DFT results

r2SCAN+rVV10 gives Cs3Ca2PuCl9 (No. 164) a total magnetic moment per atom of 0.0 μ_B/atom.
HSE06 hybrid DFT gives K3Tl2AcO6 (No. 12) a calculated bandgap energy of 2.1 eV.